DFT results

PET-OMAD-S+D3(BJ) (machine-learned potential) run on hexagonal ordered In0.5Ga0.5S (P6_3mc, no. 186) finished: lowest ω_opt(Γ) (< 0 if imaginary) = 25.35 cm-1
SevenNet-0 (machine-learned potential) run on orthorhombic AuSiY (Pnma, no. 62) finished: lowest ω_opt(Γ) (< 0 if imaginary) = 44.50 cm-1
SevenNet-0 (machine-learned potential) run on Ru2AgCu3 (Amm2) finished: lowest ω_opt(Γ) (< 0 if imaginary) = 11.36 cm-1
DFT-PBEsol run on tetragonal ScSiTi (P4/nmm, no. 129) finished: lowest ω_opt(Γ) (< 0 if imaginary) = 164.1 cm-1
DFT-PBEsol run on orthorhombic BiNiTe (Pmn2_1, no. 31) finished: lowest ω_opt(Γ) (< 0 if imaginary) = 67.38 cm-1
DFT-PBEsol run on trigonal Cl6MnRbV (P312, no. 149) finished: lowest ω_opt(Γ) (< 0 if imaginary) = 56.78 cm-1
DFT-PBEsol run on tetragonal PtSe4Y5 (I4/mmm, no. 139) finished: lowest ω_opt(Γ) (< 0 if imaginary) = 41.17 cm-1
rVV10 run on rhombohedral S6SnTiZr (R3, no. 146) finished: lowest ω_opt(Γ) (< 0 if imaginary) = 46.90 cm-1